Task: estimate the PBEsol result for Hf$_2$In$_4$SiO$_{12}$ [No. 1].
Answer: energy of formation -2.39 eV/atom